Crystal & Symmetry & Case & Theory & Remark & E_form [eV] \\
\hline
rhombohedral InAlPAs & No. 160 & neutral P-on-In antisite, 28-atom cell, chemical potentials of the pure elements & PET-OMAD-S (machine-learned potential) & - & 1.40 \\
trigonal TiPdGe & No. 157 & neutral Ge-site vacancy (next to 6 Pd and 3 Ti), 27-atom cell, chemical potentials of the pure elements & DFT (PBE) & doubtful: it includes the strain energy of another functional's geometry & 0.48 \\
trigonal ZrTi2N3 & No. 164 & neutral Zr-site vacancy, 24-atom cell, chemical potentials of the pure elements & DFT (LDA) & doubtful: it includes the strain energy of another functional's geometry & 3.65 \\
YAl2In2N5 & R3m & neutral N vacancy (next to 6 In), 40-atom cell, from the pure elements & PET-OMat-S (machine-learned potential) & - & 1.27 \\